DFT results

With r2SCAN + SOC, we obtain for conduction-band electrons in sodium hydride [#225] a (S²σ/τ)_max at T = 300 K of 17 ×10¹⁰ W/(m K² s), a (S²σ/τ)_max at T = 600 K of 46 ×10¹⁰ W/(m K² s) and a (S²σ/τ)_max at T = 900 K of 84 ×10¹⁰ W/(m K² s). With HSE06 + SOC, we obtain for electrons in orthorhombic SrPbO3 [Pnma] a (S²σ/τ)_max at T = 300 K of 2.8 ×10¹⁰ W/(m K² s), a (S²σ/τ)_max at T = 600 K of 7.9 ×10¹⁰ W/(m K² s) and a (S²σ/τ)_max at T = 900 K of 15 ×10¹⁰ W/(m K² s). Calculations on conduction-band electrons in Ba$_{3}$Hf$_{2}$O$_{5}$S$_{2}$ [#139] with r2SCAN + SOC yield a (S²σ/τ)_max at T = 300 K of 8.5 ×10¹⁰ W/(m K² s), a (S²σ/τ)_max at T = 600 K of 20 ×10¹⁰ W/(m K² s) and a (S²σ/τ)_max at T = 900 K of 40 ×10¹⁰ W/(m K² s). With r2SCAN + SOC, we obtain for p-type carriers in hexahydroborite (Ca[B(OH)$_{4}$]$_{2}$·2H$_{2}$O) a (S²σ/τ)_max at T = 300 K of 7.5 ×10¹⁰ W/(m K² s), a (S²σ/τ)_max at T = 600 K of 11 ×10¹⁰ W/(m K² s) and a (S²σ/τ)_max at T = 900 K of 11 ×10¹⁰ W/(m K² s). With HSE06 + SOC, we obtain for conduction-band electrons in BaCr$_{2}$O$_{8}$Zn [#148] (remark: The electrons are so heavy that they may hop rather than move in bands, which the calculation assumes) a (S²σ/τ)_max at T = 300 K of 12 ×10¹⁰ W/(m K² s), a (S²σ/τ)_max at T = 600 K of 15 ×10¹⁰ W/(m K² s) and a (S²σ/τ)_max at T = 900 K of 14 ×10¹⁰ W/(m K² s). Calculations on conduction-band electrons in Cd$_{5}$S$_{4}$Te [#119] with HSE06 + SOC yield a (S²σ/τ)_max at T = 300 K of 1.5 ×10¹⁰ W/(m K² s), a (S²σ/τ)_max at T = 600 K of 4.2 ×10¹⁰ W/(m K² s) and a (S²σ/τ)_max at T = 900 K of 7.6 ×10¹⁰ W/(m K² s). Calculations on p-type carriers in potassium tetrafluorobromate [#140] with HSE06 + SOC (remark: The holes are so heavy that they may hop rather than move in bands, which the calculation assumes) yield a (S²σ/τ)_max at T = 300 K of 1.6 ×10¹⁰ W/(m K² s), a (S²σ/τ)_max at T = 600 K of 0.84 ×10¹⁰ W/(m K² s) and a (S²σ/τ)_max at T = 900 K of 0.57 ×10¹⁰ W/(m K² s). With r2SCAN + SOC, we obtain for conduction-band electrons in laurionite-type barium hydroxychloride a maximum PF/τ at 300 K with a Seebeck coefficient of at least 100 μV/K in magnitude of 3.2 ×10¹⁰ W/(m K² s) and a maximum PF/τ at 600 K with a Seebeck coefficient of at least 100 μV/K in magnitude of 8.8 ×10¹⁰ W/(m K² s). With HSE06 + SOC, we obtain for electrons in In3GaF6 [Fmmm] a (S²σ/τ)_max at T = 300 K of 18 ×10¹⁰ W/(m K² s), a (S²σ/τ)_max at T = 600 K of 48 ×10¹⁰ W/(m K² s) and a (S²σ/τ)_max at T = 900 K of 74 ×10¹⁰ W/(m K² s). Calculations on p-type carriers in 3R-indium monoselenide with r2SCAN + SOC (remark: The undoped crystal's own electrons and holes change the coefficient by 10 μV/K or more up to 10¹⁸ per cm³ at 900 K, and the second set's often at heavier doping and lower temperature too. Those values hang on the gap, and on giving electrons and holes the same relaxation time. r2SCAN usually makes a gap too narrow. HSE06 gives these bands a gap of 1.13 eV) yield a (S²σ/τ)_max at T = 300 K of 5.5 ×10¹⁰ W/(m K² s), a (S²σ/τ)_max at T = 600 K of 13 ×10¹⁰ W/(m K² s) and a (S²σ/τ)_max at T = 900 K of 22 ×10¹⁰ W/(m K² s). With r2SCAN + SOC, we obtain for conduction-band electrons in Mo$_{2}$O$_{8}$PbTl$_{2}$ [#166] a (S²σ/τ)_max at T = 300 K of 7.8 ×10¹⁰ W/(m K² s), a (S²σ/τ)_max at T = 600 K of 14 ×10¹⁰ W/(m K² s) and a (S²σ/τ)_max at T = 900 K of 17 ×10¹⁰ W/(m K² s). With HSE06 + SOC, we obtain for conduction-band electrons in AlB$_{2}$InO$_{6}$ [#148] a (S²σ/τ)_max at T = 300 K of 3.3 ×10¹⁰ W/(m K² s), a (S²σ/τ)_max at T = 600 K of 9.1 ×10¹⁰ W/(m K² s) and a (S²σ/τ)_max at T = 900 K of 16 ×10¹⁰ W/(m K² s).